r2SCAN+SOC predicts that the (100) surface of YCu4Zn2 [I4/mmm] (12.7 Å film) has a workfunction of 4.15 eV.
hybrid DFT (HSE06) gives a sheet of Ge2SeTe [R3m] (2 layers) (remark: doubtful: the run may have ended in a false, metastable or unconverged electronic or spin state) a workfunction of 3.15 eV.
DFT (r2SCAN) predicts that a (100)-oriented film of MoTa₃ (~9 Å slab cut parallel to {110} of the cubic parent structure, with W occupying the outermost Mo sites) has a workfunction of 4.87 eV.
hybrid DFT (HSE06) gives the (112̄0) surface plane of rhombohedral NiPtFe₂ [No. 166] (6.5 Å thick film) a workfunction of 4.12 eV.
SG4 gives the (110) surface plane of tetragonal Al₂Cu₄TiSc [No. 141] (10.7 Å thick film) a workfunction of 4.10 eV.
r2SCAN+SOC gives the (110) surface of Rh4Pt [I4/m] (8.5 Å film) a workfunction of 4.67 eV.
DFT (r2SCAN) gives the (100) surface of YZrAs [P4/nmm] (4.1 Å film) a workfunction of 3.39 eV.
r2SCAN+rVV10 predicts that the (100) surface plane of tetragonal Ga₃Co₄Ta [No. 139] (10.2 Å thick film) has a workfunction of 4.74 eV.
WC gives the (101̄1) surface plane of hexagonal Au₃Pd₃Mg [No. 176] (7.6 Å thick film) a workfunction of 4.35 eV.
DFT-PBEsol predicts that the (112̄0) surface plane of α-CTa₂ [No. 164] (6.2 Å thick film) has a workfunction of 3.68 eV.
hybrid DFT (HSE06) gives an atomically thin sheet of monoclinic MoSnSe₃Te [No. 6] (2 monolayers) (remark: doubtful) a workfunction of 5.64 eV.
DFT-PBEsol gives the (101̄0) surface plane of hexagonal Cu₂CaGe [No. 194] (7.1 Å thick film) (remark: doubtful: this method may have relaxed the cell to another structure than the given one) a workfunction of 3.55 eV.
DFT (r2SCAN) gives the (110) surface plane of orthorhombic Ni₃Cs₂Te₄ [No. 69] (11.4 Å thick film) a workfunction of 3.15 eV.
DFT-PBEsol gives the (001) surface plane of tetragonal PbLa [No. 141] (11.0 Å thick film) a workfunction of 2.98 eV.
HSE12s gives the (101) surface plane of tetragonal Ni₂PdPtFe₂ [No. 123] (10.2 Å thick film) (remark: doubtful: the run may have ended in a false, metastable or unconverged electronic or spin state) a workfunction of 4.37 eV.
r2SCAN+rVV10 gives the (100) surface plane of tetragonal NiPt₂Fe [No. 119] (5.6 Å thick film) a workfunction of 5.00 eV.
r2SCAN+SOC predicts that the (0001) surface of Mg2PdAl [P63/mmc] (17.2 Å film) has a workfunction of 3.07 eV.
DFT-PBEsol gives the (100) surface plane of tetragonal Zn₂IrMg [No. 139] (7.6 Å thick film) a workfunction of 4.21 eV.
vdW-DF2 gives the (001) surface plane of cubic ReTe₂ [No. 205] (6.5 Å thick film) a workfunction of 4.13 eV.
DFT-PBEsol gives an atomically thin sheet of TiHf₂Se₆ a workfunction of 5.26 eV.
DFT (LDA) predicts that the (101̄0) surface plane of hexagonal Ga₃ZnY₃Ge₂ [No. 189] (12.2 Å thick film) has a workfunction of 3.26 eV.
DFT (r2SCAN) gives the (0001) surface plane of hexagonal Co₃Cr [No. 194] (3.9 Å thick film) (remark: doubtful) a workfunction of 4.88 eV.
DFT-PBEsol gives the (101̄0) surface plane of C14 Os₂Ce [No. 194] (13.8 Å thick film) a workfunction of 3.15 eV.
AM05 predicts that the (110) surface plane of monoclinic Ge₄C [No. 12] (3.6 Å thick film) (remark: doubtful) has a workfunction of 4.52 eV.